{"formula": "Mo(110) (clean surface)", "case": "TaCl5 adsorbed on a full inhibitor layer of butanethiol (bound by BuSH → C4H9S* + ½ H2; 5.9 per nm²), less one molecule per cell,, 1.54 nm² periodic slab model", "xc": "r²SCAN+rVV10", "remark": "the adsorbed precursor is ionized, so this holds only at about one per cell", "shortest distance from the molecule's Ta to an inhibitor's H [Å]": 2.68, "height of the precursor's Ta above the undisturbed layer's top heavy atom [Å]": 2.6, "net Bader charge of the adsorbed molecule [e]": -0.44}